4H-carborundum, Si(C)-Si(C) associate, in its lowest form at each charge / DFT-HSE06 (remark: not checked against measurements) / change in defect formation energy at -1.5% volumetric strain under hydrostatic deformation, charge state +1, Fermi level at the VBM 629 meV / change in defect formation energy at +1.5% volumetric strain under hydrostatic deformation, charge state +1, Fermi level at the VBM -616 meV / change in defect formation energy at -2% biaxial strain in the (001) plane for charge state +1, with the Fermi level at the VBM 1370 meV / change in defect formation energy at +2% biaxial strain in the (001) plane for charge state +1, with the Fermi level at the VBM -1190 meV / E_form(ε = -1%) − E_form(ε = 0), uniaxial σ ∥ [100], q = +1, E_F = E_V, lowest-energy orientation 191 meV / E_form(ε = +1%) − E_form(ε = 0), uniaxial σ ∥ [100], q = +1, E_F = E_V, lowest-energy orientation -283 meV